r²SCAN+rVV10 run on hexagonal AgCoO₂(0001) covered by cubic Fe₃O₄(111) finished: shortest distance across = 2.15 Å, interface dipole = 0.582 eV
r²SCAN+rVV10 run on orthorhombic SiS₂(100) covered by hexagonal Mo₂GaC(0001), lattice match 2 finished: shortest distance across = 2.35 Å, interface dipole = -0.727 eV
HSE06 + SOC run on In0.5625Al0.1875Ga0.25As0.625P0.375/In0.625Ga0.375As on InP(110) finished: electron barrier from the first layer into the second = -0.302 eV, hole barrier from the first layer into the second = -0.267 eV, computed first layer's gap = 1.12 eV, computed second layer's gap = 0.553 eV
r²SCAN+rVV10 with HSE06 band edges run on cubic ZnTe(110) with a matlockite-type BaHCl(001) overlayer, lattice match 2 finished: valence offset (film less substrate) = -1.07 eV, conduction offset (film less substrate) = 1.33 eV
r²SCAN with HSE06 band edges run on Nb on GaP(001) (remark: this method failed a lab check: a barrier's change between two contacts on one III–V crystal; this method failed a lab check: a barrier's change between two nitrides or other such compounds on Si or Ge) finished: electron barrier = 1.08 eV, hole barrier = 1.16 eV
r²SCAN+rVV10 run on α-CaF₂(111) covered by hexagonal La(0001) finished: shortest distance across = 2.59 Å, interface dipole = 1.44 eV
r²SCAN+rVV10 run on monoclinic SrPd₂Bi₂ (#11) finished: density = 9.50 g/cm³, energy above competing phases = -15 meV/atom, cohesive energy = 3.82 eV/atom, states at Fermi level = 0.41 per eV per atom
DFT (r2SCAN) run on tetragonal Sc₂NiAl₈ (#123) finished: shear modulus = 78 GPa, Young's modulus = 186 GPa
DFT (r2SCAN) run on SnGe3 (P-4m2) finished: magnetic moment = 0.0 μB per atom
r²SCAN+rVV10 with HSE06 band edges run on Fm-3m Au(111) on Ama2 Sr2GeSe4(010), fit 3 (remark: this method failed a lab check: a barrier's change between two metals on one substrate) finished: electron barrier = 1.51 eV, hole barrier = 1.12 eV
DFT (r2SCAN) run on Mg3Ga2Se6 (C2) finished: shear modulus = 18 GPa, Young's modulus = 48 GPa
DFT (r2SCAN) run on Co₃Ir/a-Al₂O₃ (remark: a learned potential made the glass) finished: work function of the parted electrode = 4.45 eV, unrelaxed work of separation = 1.81 J/m²